First-principles data

Within transition-state theory on PBEsol with r2SCAN+rVV10's prefactor, a single Ru adatom on Cu(1 ML, pseudomorphic)/Pt(111) (remark: not checked against measurements; the adatom is metastable, as it's lower once it enters or rearranges the surface; it's partly embedded in the top layer; functionals disagree on its spin; the added element's arrangement is assumed) is found to have a rate per path of hopping in the easiest direction (25 °C) of 150000 s⁻¹, a rate per path of hopping in the easiest direction (100 °C) of 4.5e+06 s⁻¹, a rate per path of hopping in the easiest direction (250 °C) of 2.2e+08 s⁻¹ and a rate per path of hopping in the easiest direction (400 °C) of 1.9e+09 s⁻¹.
a single Co adatom on Cu(111) with Co in a quarter of its top layer was studied in transition-state theory on PBEsol (remark: not checked against measurements; the added element's arrangement is assumed), where its rate per path of hopping in the easiest direction (25 °C) equals 0.043 s⁻¹, its rate per path of hopping in the easiest direction (100 °C) equals 24 s⁻¹, its rate per path of hopping in the easiest direction (250 °C) equals 33000 s⁻¹ and its rate per path of hopping in the easiest direction (400 °C) equals 1.8e+06 s⁻¹.
an isolated Co atom adsorbed on Ru(0001) covered by two pseudomorphic Cu overlayers was studied in transition-state theory on r2SCAN+rVV10 (remark: not checked against measurements; the added element's arrangement is assumed; only a scale, as the barrier is under 3 kT), where its rate per path of hopping in the easiest direction (25 °C) equals 2.3e+11 s⁻¹, its rate per path of hopping in the easiest direction (100 °C) equals 4.2e+11 s⁻¹, its rate per path of hopping in the easiest direction (250 °C) equals 8.3e+11 s⁻¹ and its rate per path of hopping in the easiest direction (400 °C) equals 1.2e+12 s⁻¹.
a single Sb adatom on a clean WC(0001) slab terminated by W was studied in transition-state theory on rev-vdW-DF2 with r2SCAN+rVV10's prefactor (remark: the same calculation in r2SCAN+rVV10 missed its lab check on barriers), where its rate per path of hopping in the easiest direction (25 °C) equals 33000 s⁻¹, its rate per path of hopping in the easiest direction (100 °C) equals 1.2e+06 s⁻¹, its rate per path of hopping in the easiest direction (250 °C) equals 6.6e+07 s⁻¹ and its rate per path of hopping in the easiest direction (400 °C) equals 6.2e+08 s⁻¹.
Within transition-state theory on r2SCAN+rVV10, a single Pb adatom on the Nb(110) surface (remark: this method missed its lab check on barriers; only a scale, as the barrier is under 3 kT) is found to have a rate per path of hopping in the easiest direction (400 °C) of 4.4e+10 s⁻¹.
Within transition-state theory on r2SCAN+rVV10, an adsorbed Au monomer on compressively strained Ag(111) (1.5%, biaxial) (remark: not checked against measurements; only a scale, as the barrier is under 3 kT) is found to have a rate per path of hopping in the easiest direction (25 °C) of 7.5e+10 s⁻¹, a rate per path of hopping in the easiest direction (100 °C) of 1.3e+11 s⁻¹, a rate per path of hopping in the easiest direction (250 °C) of 2.4e+11 s⁻¹ and a rate per path of hopping in the easiest direction (400 °C) of 3.4e+11 s⁻¹.
Within transition-state theory on RPBE with r2SCAN+rVV10's prefactor, a single Zn adatom on the Re(0001) surface (remark: the same calculation in r2SCAN+rVV10 missed its lab check on barriers; only a scale, as the barrier is under 3 kT) is found to have a rate per path of hopping in the easiest direction (250 °C) of 1.9e+11 s⁻¹ and a rate per path of hopping in the easiest direction (400 °C) of 3.2e+11 s⁻¹.
Within transition-state theory on r2SCAN+rVV10, a single tungsten adatom on Mo(110) whose surface layer is a quarter Zr (remark: not checked against measurements; the added element's arrangement is assumed) is found to have a rate per path of hopping in the easiest direction (25 °C) of 3e-25 s⁻¹, a rate per path of hopping in the easiest direction (100 °C) of 8.2e-18 s⁻¹, a rate per path of hopping in the easiest direction (250 °C) of 2.4e-09 s⁻¹ and a rate per path of hopping in the easiest direction (400 °C) of 0.00012 s⁻¹.
Within transition-state theory on HSE06//r2SCAN+rVV10 with r2SCAN+rVV10's prefactor, a single Al adatom on monolayer 1T-HfSe2 (remark: the same calculation in r2SCAN+rVV10 missed its lab check on barriers; the program warned about an electronic state; may depend on the cell and k-mesh) is found to have a rate per path of hopping in the easiest direction (25 °C) of 5.2e+09 s⁻¹, a rate per path of hopping in the easiest direction (100 °C) of 1.9e+10 s⁻¹ and a rate per path of hopping in the easiest direction (250 °C) of 8.2e+10 s⁻¹.
Within transition-state theory on HSE06//r2SCAN+rVV10 with r2SCAN+rVV10's prefactor, Ti adatom on monolayer WSe2, biaxial tensile strain ε = 3%, single-adatom limit (remark: the same calculation in r2SCAN+rVV10 missed its lab check on barriers) is found to have a rate per path of hopping in the easiest direction (25 °C) of 1e+06 s⁻¹, a rate per path of hopping in the easiest direction (100 °C) of 2.7e+07 s⁻¹, a rate per path of hopping in the easiest direction (250 °C) of 1.1e+09 s⁻¹ and a rate per path of hopping in the easiest direction (400 °C) of 8.7e+09 s⁻¹.
Within transition-state theory on r2SCAN+rVV10, an adsorbed Mn monomer on compressively strained W(110) (1.5%, biaxial) (remark: not checked against measurements) is found to have a rate per path of hopping in the easiest direction (25 °C) of 4.5e+06 s⁻¹, a rate per path of hopping in the easiest direction (100 °C) of 6.4e+07 s⁻¹, a rate per path of hopping in the easiest direction (250 °C) of 1.3e+09 s⁻¹ and a rate per path of hopping in the easiest direction (400 °C) of 7.1e+09 s⁻¹.
a single Co adatom on Rh(1 ML, pseudomorphic)/Ir(111) was studied in transition-state theory on r2SCAN+rVV10 (remark: not checked against measurements; the added element's arrangement is assumed; only a scale, as the barrier is under 3 kT), where its rate per path of hopping in the easiest direction (400 °C) equals 1.4e+11 s⁻¹.
a single Ti adatom on the Ta(100) surface was studied in transition-state theory on RPBE with r2SCAN+rVV10's prefactor (remark: the same calculation in r2SCAN+rVV10 missed its lab check on barriers), where its rate per path of hopping in the easiest direction (25 °C) equals 430 s⁻¹, its rate per path of hopping in the easiest direction (100 °C) equals 44000 s⁻¹, its rate per path of hopping in the easiest direction (250 °C) equals 8.4e+06 s⁻¹ and its rate per path of hopping in the easiest direction (400 °C) equals 1.6e+08 s⁻¹.
Within transition-state theory on HSE06//r2SCAN+rVV10 with r2SCAN+rVV10's prefactor, a single Cu adatom on monolayer h-BN under 3% of biaxial tension (remark: the same calculation in r2SCAN+rVV10 missed its lab check on barriers; only a scale, as the barrier is under 3 kT) is found to have a rate per path of hopping in the easiest direction (100 °C) of 1.4e+11 s⁻¹, a rate per path of hopping in the easiest direction (250 °C) of 2.7e+11 s⁻¹ and a rate per path of hopping in the easiest direction (400 °C) of 4e+11 s⁻¹.
an isolated Mn adatom on Rh(111) under 3% biaxial tensile strain was studied in transition-state theory on RPBE with PBEsol's prefactor (remark: not checked against measurements), where its rate per path of hopping in the easiest direction (25 °C) equals 1.4e+10 s⁻¹ and its rate per path of hopping in the easiest direction (100 °C) equals 3.9e+10 s⁻¹.
Ag/m-ZrO2(-111) (single adatom, clean surface) was studied in transition-state theory on r2SCAN+rVV10 (remark: this method missed its lab check on barriers), where its rate per path of hopping in the easiest direction (25 °C) equals 1.3e+07 s⁻¹, its rate per path of hopping in the easiest direction (100 °C) equals 1.6e+08 s⁻¹, its rate per path of hopping in the easiest direction (250 °C) equals 2.8e+09 s⁻¹ and its rate per path of hopping in the easiest direction (400 °C) equals 1.3e+10 s⁻¹.